DFT results

Crystal	System	Method	Residual weight of the vertically ionized orbital after projecting out the occupied free-atom shells [%]	Hole-orbital RMS radius (vertical ionisation) [angstrom]
gaseous Nb(SiMe3)F4	name: tetrafluoro(trimethylsilyl)niobium	ωB97M-V//ωB97X-D3(BJ)	6	1.9